First-principles data

In the lab, unstrained Nb3Bi4LiO14 (C2/c) shows a band gap of 3.0 eV. monoclinic Nb3Bi4LiO14 [C2/c, No. 15] ([001], [010] shear strain component = +3%) was studied in vdW-DF3-opt1, where its calculated band gap equals 2.92 eV.